{"compound": "As1 K4 P3 Rb8", "space_group": "Imm2, no. 44", "method": "MACE-MPA-0 (machine-learned potential)", "ΔEf [eV atom⁻¹]": -0.2}